First-principles data

Formula	Space group	System	Method	Substitution energy [eV]
Mg2PdO4	Cmmm	Ir substituting for Pd, 1 in 4	PBEsol	-0.04
Pt4Zn3Ga	C2/m	Tl substituting for Ga, 1 in 4	MACE-MPA-0 (machine-learned potential)	2.01